DFT results

- R-3 MgTiO3(10-14) on I-42d CuBSe2(110): r2SCAN+rVV10 with HSE06 band edges valence band offset of MgTiO$_{3}$ with respect to CuBSe$_{2}$ -3.36 eV, conduction band offset of MgTiO$_{3}$ with respect to CuBSe$_{2}$ -0.440 eV